According to HSE06+BSE, CaB2O4 [Cccm] has a ground-state direct-exciton binding energy of 0.912 eV, a lowest bright exciton energy of 6.551 eV, a strong-absorption edge at α = 10 × 10⁴ cm⁻¹ of 6.472 eV, a reflectance (589 nm) of 7.329 % and a refractive index at 589 nm of 1.742.
According to HSE06+BSE, CsScCdF<sub>6</sub> [P312, No. 149] has a ground-state direct-exciton binding energy of 2.195 eV, a lowest bright exciton energy of 5.123 eV and a n(589 nm) with excitonic effects of 1.522.
According to HSE06+BSE, hexagonal Gd<sub>2</sub>O<sub>3</sub> [P-3m1, No. 164] (+5.4% shear strain between [11-20] and [1-100]) (remark: doubtful) has a ground-state direct-exciton binding energy of 0.620 eV and a n(589 nm) with excitonic effects of 2.106. In experiments on unstrained Gd2O3 (C, Ia-3), the refractive index is 1.977 (at 589 nm).
At the G0W0+BSE level, C<sub>4</sub>H<sub>11</sub>NO<sub>2</sub>Se [Pmn2<sub>1</sub>, No. 31] shows a ground-state direct-exciton binding energy of 1.823 eV, a lowest bright exciton energy of 5.939 eV and a n(589 nm) with excitonic effects of 1.608.
At the HSE06+BSE level, C<sub>5</sub>N<sub>4</sub> [R3c, No. 161] (+4.5% shear strain between [1-100] and [11-20]) shows a ground-state direct-exciton binding energy of 3.265 eV, a lowest bright exciton energy of 5.477 eV and a n(589 nm) with excitonic effects of 1.666.
At the HSE06+BSE level, AgH2PO4 [Fdd2] (on the lattice of KH2PO4) shows a ground-state direct-exciton binding energy of 2.289 eV.
According to HSE06+BSE, SiO<sub>2</sub> [Cc, No. 9] (+1.5% biaxial strain in the (001) plane) has a ground-state direct-exciton binding energy of 1.453 eV and a n(589 nm) with excitonic effects of 1.543. Measurements on unstrained SiO2 (tridymite, Cc) find a refractive index of 1.47 (at 589 nm, average over directions). Measurements on unstrained SiO2 (α-quartz, P3121) find an exciton binding energy of 0.6 eV (single crystal, approximate, absorption edge minus first exciton peak).
According to HSE06+BSE, Cs<sub>2</sub>KGaF<sub>6</sub> [Fm-3m, No. 225] (+3% uniaxial strain along [001], other dimensions held) has a ground-state direct-exciton binding energy of 1.813 eV, a lowest bright exciton energy of 6.950 eV and a n(589 nm) with excitonic effects of 1.541.